We ran rev-vdW-DF2 on CH3 adsorbed on Ru(10-15) precovered with 5.9 C2H5 per nm² (1.35 nm² cell) (remark: the layer rearranges into a higher form than its reference, and a lower one may exist; the layer has a lower arrangement that the search missed; the search may have missed a lower arrangement of the layer) and found that its shortest bond from adsorbate C to surface Ru is 2.14 Å and its C-H bond length within the adsorbate is 1.10 Å.
When *SiHF → *SiH + *F over Pt(111) is calculated with rev-vdW-DF2 (remark: the saddle has no imaginary mode on a rigid slab), the F-Si distance in the transition state (breaking bond) is 4.51 Å, the net Bader charge on the adsorbate in the transition state is 0.87 e and the zero-point correction to the forward barrier is -0.04 eV.
When the aqueous oxidation of the Ge-Si bond of Ge(OH)2-Si on an edge of a ten-atom cage cut from silicon and capped with H, as on a (100) face, with Si elsewhere (a cluster model of SiGe) by H2O2 (explicit solvation by 3 extra waters, 1 molar etchant, oxidation in more than one elementary step) is calculated with PBE0-D3(BJ)/SMD//B3LYP-D4 (remark: this method missed its lab check; ωB97M-V's barriers for Ge and SiGe are far above those from measured etch rates), the Gibbs energy barrier at 25 °C (largest rise from the reactants or any minimum reached first) is 79.5 kJ/mol and the log10 of the Eyring rate per bond in s⁻¹ (25 °C, 1 mol/L of etchant) is -1.1.
We ran r2SCAN+rVV10 on an N atom (bonded to 2 C and Si) of intact adsorbed SiH(NMe2)3 on fluorinated m-HfO2(-111) slab with 18.3 F atoms per nm² of surface (surface concentration Γ = 0.76 nm⁻²) (remark: the surface is metastable, as it has a lower form; a bond of the surface opens) and found that its shortest bond length N-C is 1.45 Å, its longest bond length N-C is 1.46 Å, its bond length N-Si is 1.70 Å and its height above the adsorbate-free surface's top heavy atom is 4.5 Å.
We ran LAK on r2SCAN geometries on a Zn atom (bonded to 4 O; 2.53 Å from the defect) at interstitial H (charge +1; as a hydroxyl; nearest metals Ga at 2.3 Å, In at 2.5 Å, Zn at 2.5 Å, In at 2.8 Å and In at 3.4 Å) in amorphous form of InGaZnO4 (remark: such values missed their lab check; a learned potential made the glass; includes a lasting rearrangement of the glass) and found that its quadrupole coupling C_Q of ⁶⁷Zn is -13.3 MHz.
We ran HSE06 on r2SCAN geometries on an excess Rh atom in non-crystalline LaAlO3 (q = +3 e, Fermi level in mid-gap, arithmetic mean over the global-minimum sites of the cells) (remark: not checked against measurements; a learned potential made the glass) and found that its solution energy (against a free Rh atom) is -1.58 eV.
When barium at the hafnium position (BaHf) in tetragonal hafnium silicate (HfSiO4) (space group I4_1/amd, No. 141) is calculated with DD-RSH-CAM (remark: this charge state isn't settled), the distance from the Ba atom to its nearest neighbour, O (charge -2) is 2.38 Å and the displacement of the Ba atom from the lattice site (charge -2) is 0.01 Å.
When interstitial H in amorphous In-W-O with an In/W atomic ratio of 14/1 (site-averaged) is calculated with DD-PBE0 (remark: a learned potential made the glass; not checked against measurements; in r2SCAN it would probably ionise first at most sites), the lowest single-hop barrier (charge -1, H moves among the metals) is 0.93 eV.
We ran ωB97M-V/SMD//B3LYP-D4 with no outer waters on [VO2(C2H4O2)2(H2O)2]+ in water (distorted octahedral, singlet, ligand bound by 2 carboxyl O, protonated at carboxyl O ×2; ligand, in any protonation state: acetate) and found that its lowest Wiberg bond order from V to the ligand's carboxyl O is 0.13, its highest Wiberg bond order from V to the ligand's carboxyl O is 0.24, its lowest Wiberg bond order from V to oxo is 1.80, its highest Wiberg bond order from V to oxo is 2.00, its lowest Wiberg bond order from V to water is 0.35 and its highest Wiberg bond order from V to water is 0.36.
When MoCl5 adsorbed on a free monolayer of WSe2 (coverage 0.66 per nm², intact) is calculated with r2SCAN+rVV10 (remark: the gap nearly closes, so it's sensitive to the cell and method), the shortest nonbonded distance from adsorbate Cl to surface Se is 3.58 Å and the largest change in Mo-Cl bond length on adsorption is 0.034 Å.
We ran r2SCAN + T-matrix and Boltzmann transport on bismuth at the indium position (BiIn) in bixbyite indium oxide (C2 site of the In sublattice, net charge +2, 1x10^20 defects per cm^3, ignoring scattering by free electrons and holes) (remark: this method missed its lab check on dopants that give free carriers; the defect's scattering is probably a little low) and found that its mean phonon-defect scattering rate from the force-constant change alone (0.5 THz) is 0.0083 ns⁻¹, its mean phonon-defect scattering rate from the force-constant change alone (1 THz) is 0.13 ns⁻¹, its mean phonon-defect scattering rate from the force-constant change alone (1.5 THz) is 0.71 ns⁻¹, its mean phonon-defect scattering rate from the force-constant change alone (2 THz) is 2.5 ns⁻¹, its mean phonon-defect scattering rate from the force-constant change alone (3 THz) is 19 ns⁻¹ and its mean phonon-defect scattering rate from the force-constant change alone (4 THz) is 29 ns⁻¹.
When a surface O atom (bonded to H and 2 La, and to Ta of the adsorbate; donating an H bond to O; level with the adsorbate-free surface's top heavy atom) beside the adsorbed product of the step O-H* + Ta(NtBu)(NEt2)3 → O-Ta(NtBu)(NEt2)2* + HNEt2 on hydroxylated hexagonal La2O3(0001) (10.0 OH/nm²) (surface concentration Γ = 0.83 nm⁻²) is calculated with PBEsol ΔSCF on r2SCAN+rVV10 geometries (remark: its lab check passed, but had no case like this; one of several forms of this termination; the surface is metastable, as it has a lower form; the substrate's O line converged slowly; the product may have lower forms; a little less sure, as it converged slowly), the core-level O 1s binding-energy shift (relative to the substrate's own line) is 2.20 eV.
When ZnO with 8.33% cation-site Be doping in the layered-hexagonal (h-BN-type) phase, layers held planar (εxx = εyy = +3% referred to the wurtzite phase's (0001) plane, one SQS realization, Zn44Be4O48) is calculated with HSE06 on r2SCAN+rVV10 geometries (remark: not checked against measurements), the energy relative to the wurtzite film is 155.3 meV per formula unit.
When SiH3SiH2 adsorbed on Si-terminated tetragonal MoSi2(112) precovered with 4.8 Cl per nm² (1.24 nm² cell) is calculated with RPBE//rev-vdW-DF2 (remark: the same calculation in rev-vdW-DF2 missed its lab check on clean surfaces; the surface itself rearranges; the layer rearranges into a higher form than its reference, and a lower one may exist), the formation energy (against SiH4(g) and H2(g)) is 0.79 eV and the change in adsorption energy from the clean surface (positive if weaker) is 1.16 eV.
We ran HSE06 on interstitial hydrogen close to the interface of SiO2 with the (1-100) face of 4H-SiC (1.8 Å into the amorphous SiO2 from interface 2, bonded to 1 O at charge +1, bonded to 1 C at charge -1, Fermi level at the VBM of 4H-SiC, against H2 molecules) (remark: one site in one model; the H stays a proton, with its electrons on the stack's own atoms; not checked against measurements) and found that its formation energy (charge 0) is -0.02 eV.
When Mg solute atom at the [001] symmetric tilt Σ5 (210) grain boundary in face-centred cubic Al (Γ = 1/0.89 atoms/nm²) is calculated with RPBE (remark: the same calculation in r2SCAN missed its lab check), the segregation energy from a substitutional site in bulk Al (negative if bound) (most stable site) is -0.34 eV.
When bare Nb(110) following fluorine adsorption, 13.0 × 10¹⁴ cm⁻² F added (periodic surface cell, 0.92 nm² in area) is calculated with rev-vdW-DF2//r2SCAN+rVV10 (remark: r2SCAN+rVV10 missed its lab check on level shifts), the work function is 5.13 eV and the change in work function from the unmodified surface is 0.41 eV.
We ran LAK on r2SCAN geometries on an O atom (bonded to 3 In; 3.13 Å from the defect) at an O vacancy with one H 3.1 Å away (charge -1; as H on metal; the missing O was bonded to 3 In; the metals nearest to the vacant site are In at 1.5 Å, In at 2.1 Å, In at 2.4 Å, Zn at 2.4 Å and In at 3.6 Å) in amorphous indium zinc oxide with an atomic In:Zn ratio of 2:1 (remark: such values missed their lab check; a learned potential made the glass; it may ionize in a larger cell; metals trap two of the electrons, and in HSE06 such forms are almost never as stable as charge +1; includes a lasting rearrangement of the glass) and found that its quadrupole coupling C_Q of ¹⁷O is -4.58 MHz.
We ran r2SCAN-D4//ωB97X-D3(BJ) on the reaction of SnCl2 with PH3 to form Sn(PH2)Cl and HCl in the gas phase (remark: the same calculation in ωB97M-V missed its lab check on activation energies; the saddle lies below the separated products) and found that its activation enthalpy at 298 K (from separated reactants, singlet path) is 60.7 kJ/mol.
We ran PBEsol on HSE06 geometries on Ir on Zr's site in monoclinic ZrO2 (space group P21/c) (charge +1, spin 1, about C1 symmetry, nucleus: Ir with 6 O at 1.85 to 2.05 Å, part of the defect and with the most spin) (remark: transition-metal guests' couplings missed their lab check; the ground state is unsure; much of the isotropic part may be the PAW potential's error; the PAW potential made test molecules' isotropic parts too large; the orbital term is left out, and may be large; the isotropic part lacks core polarization) and found that its isotropic ¹⁹³Ir hyperfine coupling a is -46.1 MHz.
We ran HSE06 on ruthenium at the aluminum position (RuAl) in corundum (alumina) (charge +2, spin 3/2, about C3 symmetry, nucleus: O with 4 Al at 1.85 to 2.00 Å, 3.48 Å from the atom with the most spin, mean of 3 alike) and found that its principal ¹⁷O hyperfine value (smallest in size) is -0.10 MHz, its principal ¹⁷O hyperfine value (middle in size) is -0.14 MHz, its principal ¹⁷O hyperfine value (largest in size) is -1.82 MHz and its core-polarization part of the isotropic ¹⁷O hyperfine coupling is 0.27 MHz.
We ran ωB97X-D3(BJ) on the gas-phase ligand-exchange reaction PtH3F3 + SiH4 → PtH4F2 + SiH3F (remark: a species has a lower, rearranged form; a species is a high-lying triplet, not what would really form) and found that its Pt-H distance (new bond in the first product) is 1.61 Å, its Pt-H Mayer bond order (new bond in the first product) is 0.74 and its Hirshfeld charge on the Pt in the first product is 0.53 e.
We ran rev-vdW-DF2 on the CH2NCH2* → CH2NCH* + H* step on the (001) face of Al/Cu-terminated η2-CuAl, indexed with b < c < a (remark: not checked against measurements) and found that its reaction energy (each species adsorbed separately) is 0.52 eV.
We ran PBEsol on r2SCAN geometries on solute Fe atoms in cubic AlOs (space group Pm-3m, No. 221) (chemical potentials bounded by the elemental phases or spontaneous vacancy formation, competing compounds not considered) (remark: the same calculation in r2SCAN missed its lab check) and found that its equilibrium activation energy of diffusion by Al vacancies, from its most stable site (Os-rich) is 6.58 eV and its equilibrium activation energy of diffusion by Al vacancies, from its most stable site (Al-rich) is 8.63 eV.
When an O atom (bonded to 1 Ga and 3 Zn; 3.44 Å from the defect) at interstitial H (charge +1; as a hydroxyl; nearest metals Ga at 2.3 Å, Zn at 2.6 Å, Zn at 2.6 Å, Ga at 3.1 Å and Zn at 3.1 Å) in amorphous gallium zinc oxide with an atomic Ga:Zn ratio of 2:1 is calculated with HSE06 on r2SCAN geometries (remark: such values missed their lab check; a learned potential made the glass), the quadrupole coupling C_Q of ¹⁷O is 3.68 MHz.
We ran r2SCAN+rVV10//rev-vdW-DF2 on the conversion of adsorbed 1,3-cyclohexadiene into cyclo[CH2CHCHCHCHCH]* and H* on Ir(111) precovered with 2.9 CH2CHCH2/nm² (1.03 nm² cell, chd: 1,3-cyclohexadiene) (remark: the same calculation in rev-vdW-DF2 missed its lab check on clean surfaces' barriers; the layer rearranges into a higher form than its reference, and a lower one may exist) and found that its activation barrier from the adsorbed reactant is 0.54 eV and its energy of the transition state less that on the clean surface, both relative to the gas is 0.89 eV.
When the reaction CO* → C* + O* on Si-terminated NbSi2(10-12) precovered with 11.7 O per nm² (slab area 1.53 × 10⁻¹⁴ cm² per cell) is calculated with optB88-vdW//rev-vdW-DF2 (remark: the same calculation in rev-vdW-DF2 missed its lab check on clean surfaces' barriers; the surface itself rearranges; the layer has a lower arrangement that the search missed; may include a further rebuilding of the surface), the reverse activation barrier from the separately adsorbed products is 1.31 eV.
We ran PBEsol on HSE06 geometries on N on O's site next to Si on Y's site in cubic Y2O3 (space group Ia-3) (charge +3, spin 1/2, on the Y site with 6 O at a mean 2.28 Å, about C1 symmetry, nucleus: Y with 6 O at 2.17 to 2.66 Å, 3.48 Å from the atom with the most spin) (remark: the isotropic part lacks core polarization) and found that its isotropic ⁸⁹Y hyperfine coupling a is -5.03 MHz and its axial ⁸⁹Y hyperfine coupling b (A∥ = a + 2b) is -1.04 MHz.
We ran r2SCAN+rVV10//rev-vdW-DF2 on *CHCC(O)CHCHCC → *CHCCCHCHCC + *O over Rh(100) (remark: not checked against measurements) and found that its reaction energy (each species adsorbed separately) is -0.38 eV.
When the reaction Ti(Cp)* + H* → Ti* + CpH* on Si/Ti-terminated C54-TiSi2(131) (axes a < b < c) is calculated with RPBE//rev-vdW-DF2 (remark: this method puts whole depositions too far uphill), the reaction energy (each species adsorbed separately) is 1.71 eV.
When polar orthorhombic (Pca21) HfO2 with N on 3.12% of the anion sites and compensating vacancies on 1.56% of the O sites (Hf32O61N2 supercell, -2% biaxial strain in the (001) film plane) is calculated with r2SCAN+rVV10, the volume per cation site is 32.32 Å³, the mean polar displacement of the anions from their fluorite sites is 0.286 Å and the mean in-plane stress (positive if tensile) is -10.5 GPa.
When decohesion at a (100) layer of yttrium atoms substituting for molybdenum in cubic molybdenum (Mo) (space group Im-3m, No. 229) (Y coverage 2.52 atoms nm⁻² or 1 per 4 primitive 1×1 cells, no net cell charge, cleavage through a 1.58 Å interlayer gap) is calculated with r2SCAN+rVV10 on r2SCAN geometries (remark: not checked against measurements; r2SCAN probably overstates the clean faces' magnetism), the change in the rigid work of separation per Y atom (from the pure crystal's) is -2.78 eV, the peak traction (in rigid separation, estimated at r2SCAN's peak opening) is 37.5 GPa and the relative change in the peak traction (from the pure crystal's, estimated at r2SCAN's peak opening) is -16.0 %.